compound & system & functional & remark & fraction of carriers in layer 1 from the bottom at a hole density of 0.3×10¹³ cm⁻² & fraction of carriers in layer 2 from the bottom at a hole density of 0.3×10¹³ cm⁻² & fraction of carriers in layer 3 from the bottom at a hole density of 0.3×10¹³ cm⁻² & fraction of the added charge held by layer 1 from the bottom with the stack doped to 0.3×10¹³ electrons per cm² & fraction of the added charge held by layer 2 from the bottom with the stack doped to 0.3×10¹³ electrons per cm² & fraction of the added charge held by layer 3 from the bottom with the stack doped to 0.3×10¹³ electrons per cm² \\
\hline
3-monolayer-thick MoS$_2$ film stacked as AbA CaC AbA & planes listed from the bottom, A/B/C for anions, doped via symmetric top and back gates, Fermi-Dirac smearing of 300 K, atomic coordinates frozen & r2SCAN+rVV10 & not checked against measurements & 0.23 & 0.55 & 0.23 & 0.18 & 0.64 & 0.18 \\